DFT results

Q: What does HSE06 give for the neutral indium vacancy (7-fold site) in Rh3In4 (space group R-3m, #166) (28-atom cell, Rh-rich) (remark: doubtful: it includes the strain energy of another functional's geometry)?
A: The defect formation energy is 2.05 eV.

Task: estimate the rVV10 result for the neutral bromine vacancy (2-fold site) in TeBr4 (space group C2/c, #15) (30-atom cell, Te-rich) (remark: doubtful: it relaxed to a cell whose proportions differ from the given one's by over 8%).
Answer: defect formation energy 1.02 eV